Computed values

| Crystal | Space group | Theory | Result |
|---|---|---|---|
| La4NiAu | P21/m | r2SCAN meta-GGA | Drude plasma energy ħΩ_p 2.16 eV; Fermi velocity v_F (rms) 2.48 ×10⁵ m/s; resistivity–mean free path product (ρλ) 28.3 ×10⁻¹⁶ Ω m²; ω_p,min 1.86 eV; plasma frequency along the direction where it is highest 2.40 eV; ρ × λ (best axis) 22.3 ×10⁻¹⁶ Ω m² |
| Fe2PtCu | Pmmn | r2SCAN meta-GGA | μ_0M 1.44 T; spin polarization at E_F -47 % |